Computed values

With r2SCAN meta-GGA, we obtain for TlBiMg2O6 (space group R3) a nearest neighbours (Mg–O) of 2.05 Å, a nearest neighbours (Bi–O) of 2.09 Å and a nearest neighbours (Tl–O) of 2.18 Å.